Calculated properties

compound, space group, system, functional, result
C54 TiSi2, Fddd, "(100) surface, 6.0 Å film", GGA-PBE, avg. NN distance r_NN 2.492 Å; film thickness measured between the outermost atomic centers 4.765 Å; separation of the closest pair of atoms 2.457 Å
GaTaTe4, "P2/m, monoclinic", "two-dimensional structure, number of layers: 1", PBE+D3(BJ), avg. NN distance r_NN 2.795 Å; thickness excluding van der Waals radii 3.507 Å; a 3.418 Å; unit-cell parameter b 7.293 Å
V2C, "P-3m1, trigonal", "(10-10) slab, slab thickness = 7.5 Å", GGA-PBEsol, avg. NN distance r_NN 1.974 Å; film thickness measured between the outermost atomic centers 6.046 Å; separation of the closest pair of atoms 1.936 Å
chalcopyrite CuGaTe2, -, "(110) slab, slab thickness = 6.5 Å", GGA-PBE, avg. NN distance r_NN 2.567 Å; film thickness measured between the outermost atomic centers 4.863 Å; separation of the closest pair of atoms 2.532 Å
CdSnTe2, "R-3m, rhombohedral", "(11-20) slab, slab thickness = 8.9 Å", GGA-PBE, avg. NN distance r_NN 2.859 Å; film thickness measured between the outermost atomic centers 7.622 Å; separation of the closest pair of atoms 2.806 Å
RhAl3, "P4/mmm, tetragonal", "(110) slab, slab thickness = 8.1 Å", GGA-PBE, avg. NN distance r_NN 2.624 Å; film thickness measured between the outermost atomic centers 6.232 Å; separation of the closest pair of atoms 2.544 Å
Ga3AlP2As2, "Cm, monoclinic", "(010) slab, slab thickness = 4.0 Å", GGA-PBE, avg. NN distance r_NN 2.347 Å; film thickness measured between the outermost atomic centers 2.627 Å; separation of the closest pair of atoms 2.308 Å
Ge2N2O, -, "film with its surfaces parallel to the (110) planes, thickness of about 9 Å, with substitution of the outermost N by Sb", GGA-PBE, avg. NN distance r_NN 1.931 Å; thickness excluding van der Waals radii 9.674 Å; distance from a substituent to the closest unsubstituted atom of the slab 2.638 Å
beta-MoB, "Cmcm, orthorhombic", "(001) slab, slab thickness = 7.7 Å", r²SCAN, avg. NN distance r_NN 2.038 Å; film thickness measured between the outermost atomic centers 6.084 Å; separation of the closest pair of atoms 1.796 Å
Fe5Co, "Cmmm, orthorhombic", "(010) slab, slab thickness = 4.0 Å", GGA-PBE, avg. NN distance r_NN 2.406 Å; film thickness measured between the outermost atomic centers 1.989 Å; separation of the closest pair of atoms 2.328 Å
InAlAsSb, "P3m1, trigonal", "(11-20) slab, slab thickness = 6.4 Å", LDA, avg. NN distance r_NN 2.539 Å; film thickness measured between the outermost atomic centers 5.085 Å; separation of the closest pair of atoms 2.419 Å
CuInTe2, "P-4m2, tetragonal", "two-dimensional structure, 3-layer", PBE+D3(BJ), avg. NN distance r_NN 2.794 Å; thickness excluding van der Waals radii 15.56 Å; average interlayer spacing 5.954 Å